Simulation summary

With PBEsol ΔSCF on r2SCAN+rVV10 geometries, we obtain for a surface N atom (bonded to 3 Ga, and to C of the adsorbate; 0.1 Å below the adsorbate-free surface's top heavy atom) beside intact adsorbed W(CO)6 on clean GaN(10-10) surface (adsorption density 1.01 nm⁻²) (remark: its lab check passed, but had no case like this; at best metastable, as a reacted form is lower) a BE(N 1s) relative to E_vac of the surface prior to adsorption (single-line experimental calibration) of 403.12 eV and a XPS chemical shift of N 1s from the substrate component of 1.04 eV.